Calculated properties

SnCuAgTe<sub>3</sub> in #11 | r2SCAN+rVV10 | formation energy -0.08 eV per atom
InMgYS<sub>4</sub> in #91 | r2SCAN+rVV10 | formation energy -1.60 eV per atom